Simulation summary

Nb<sub>4</sub>ZnLi<sub>3</sub>O<sub>12</sub> (P1, triclinic) | DFT-r2SCAN | mean Bader charge on lithium atoms: 0.91 e | mean Bader charge on zinc atoms: 1.36 e | mean Bader charge on niobium atoms: 2.80 e | mean Bader charge on oxygen atoms: -1.28 e
high-pressure spodumene (AlLiSi<sub>2</sub>O<sub>6</sub>) | DFT-r2SCAN | mean Bader charge on lithium atoms: 0.91 e | mean Bader charge on aluminum atoms: 2.61 e | mean Bader charge on silicon atoms: 3.34 e | mean Bader charge on oxygen atoms: -1.70 e